[vdW-DF-C09] SrCaTiSnO6 (Pmmm) (remark: doubtful: the cell and its end members may not have kept one structure): Sr2TiSnO6–Ca2TiSnO6 mixing energy (P4/mmm endmembers as reference) = 1.182 meV/atom